[PET-MAD-S 1.6 (machine-learned potential)] InY2Ag (space group P4/mmm): elastic constant C44 = 35.40 GPa, ν_VRH = 0.307, isotropic aggregate VP = 3.801 km/s, transverse elastic wave velocity in the polycrystal = 2.004 km/s, Debye temperature from elastic constants = 227.2 K